First-principles data

When the combined attack of HF and H3O⁺ on a GeH2(SiH3)-OH cluster representing SiGe with Ge–O bond rupture in aqueous medium (3 further explicit waters, etchant at 1 mol/L, its parts already together, associative path) is calculated with ωB97M-V/SMD//B3LYP-D4 (remark: this method missed its lab check; rough, as its top isn't a saddle), the Gibbs energy barrier at 25 °C (largest rise from the reactants or any minimum reached first) is 26.0 kJ/mol and the log10 of the Eyring rate per bond in s⁻¹ (25 °C, 1 mol/L of preassociated etchant) is 8.2.
We ran r2SCAN+rVV10 on a free-standing (101) film of 5 cation layers cut from tetragonal (P42/nmc) HfO2 (indexed on a 3.6 × 3.6 × 5.2 Å cell, with 4 × (O replaced by NH) on each face per 45 Å² cell) (remark: not checked against measurements; it may have no barrier to the lower form; sensitive to the arrangement of H; only metastable; the k-mesh can miss a band edge) and found that its ionisation energy (mean of both faces) is 4.92 eV, its electron affinity (mean of both faces) is 0.97 eV and its calculated band gap (counting any surface states) is 3.95 eV.